DFT results

Q: What does r²SCAN give for Hf3Rh3Ge2Si (P-62m)?
A: The formation energy per atom is -0.99 eV atom⁻¹.

Q: What does r²SCAN give for cubic YThRh6H2 (Fm-3m)?
A: The formation energy per atom is -0.59 eV atom⁻¹.

Task: estimate the r²SCAN result for monoclinic Sr2HgMoO6 (C2/m).
Answer: formation energy per atom -2.27 eV atom⁻¹

Q: What does r²SCAN give for cubic PdAs (Fm-3m)?
A: The formation energy per atom is -0.11 eV atom⁻¹.

Task: estimate the r²SCAN result for Mg4RhPd3 (Im-3m).
Answer: formation energy per atom -0.69 eV atom⁻¹

Task: estimate the r2SCAN+rVV10 result for Li5Hg3 (R-3m).
Answer: formation energy per atom -0.34 eV atom⁻¹

Q: What does r²SCAN give for cubic LuAlF6 (Pn-3)?
A: The formation energy per atom is -4.10 eV atom⁻¹.

Task: estimate the r²SCAN result for tetragonal Pd5InGe (P4/nmm).
Answer: formation energy per atom -0.51 eV atom⁻¹

Task: estimate the r²SCAN result for monoclinic KNdGeS4 (P2_1).
Answer: formation energy per atom -1.47 eV atom⁻¹

Task: estimate the r²SCAN result for tetragonal RhNbO4 (I4_1md).
Answer: formation energy per atom -2.07 eV atom⁻¹

Q: What does r2SCAN+rVV10 give for orthorhombic ordered Sn2.5Si0.5O6P (Iba2)?
A: The formation energy per atom is -2.04 eV atom⁻¹.

Q: What does r²SCAN give for hexagonal SrTe (P6_3/mmc)?
A: The formation energy per atom is -1.98 eV atom⁻¹.

Task: estimate the r²SCAN result for rhombohedral Li8SrAg (R-3m).
Answer: formation energy per atom -0.01 eV atom⁻¹

Task: estimate the r2SCAN+rVV10 result for trigonal Rb2K2I (P-3m1).
Answer: formation energy per atom -0.66 eV atom⁻¹

Task: estimate the r²SCAN result for PtCu (P-6m2).
Answer: formation energy per atom -0.16 eV atom⁻¹

Task: estimate the r²SCAN result for tetragonal Ca3PbSn2 (P4/mmm).
Answer: formation energy per atom -0.68 eV atom⁻¹

Task: estimate the HSE06 result for GaAlP2N4 (P1).
Answer: formation energy per atom -0.59 eV atom⁻¹

Q: What does r²SCAN give for orthorhombic S2I2 (Aea2)?
A: The formation energy per atom is 0.10 eV atom⁻¹.

Task: estimate the GGA-PBE result for Zr11Ga5 (I422).
Answer: formation energy per atom -0.36 eV atom⁻¹

Task: estimate the r²SCAN result for orthorhombic Li4GeO4 (Cmcm).
Answer: formation energy per atom -2.15 eV atom⁻¹

Q: What does r2SCAN+D4 give for monoclinic HgMoO4 (P2/c)?
A: The formation energy per atom is -1.57 eV atom⁻¹.

Task: estimate the r2SCAN+rVV10 result for orthorhombic ordered CaGa0.5Al0.5Si (Imm2).
Answer: formation energy per atom -0.48 eV atom⁻¹

Task: estimate the r2SCAN+rVV10 result for anti-Ruddlesden–Popper Ba4As2O (I4/mmm).
Answer: formation energy per atom -1.80 eV atom⁻¹

Task: estimate the r2SCAN+rVV10 result for trigonal Zn3Ge2Te5 (P3m1).
Answer: formation energy per atom -0.31 eV atom⁻¹

Q: What does r²SCAN give for BaTeO3 (Pnma)?
A: The formation energy per atom is -2.04 eV atom⁻¹.

Task: estimate the r2SCAN+rVV10 result for trigonal PdTiTe2 (P3m1).
Answer: formation energy per atom -0.69 eV atom⁻¹

Task: estimate the r²SCAN result for tetragonal CoNi4Ga6 (P4/mmm).
Answer: formation energy per atom -0.31 eV atom⁻¹

Q: What does HSE06 give for trigonal GeSbAsO6 (P312)?
A: The formation energy per atom is -1.33 eV atom⁻¹.

Task: estimate the GGA-PBEsol result for hexagonal Zr2Mo12P7 (P-6).
Answer: formation energy per atom -0.50 eV atom⁻¹

Task: estimate the r²SCAN result for orthorhombic CsNaTiO3 (Cmcm).
Answer: formation energy per atom -2.64 eV atom⁻¹

Q: What does GGA-PBEsol give for tetragonal Os2Be (I4/mcm)?
A: The formation energy per atom is -0.03 eV atom⁻¹.

Q: What does GGA-PBE give for Os2Rh (Cmcm)?
A: The formation energy per atom is 0.00 eV atom⁻¹.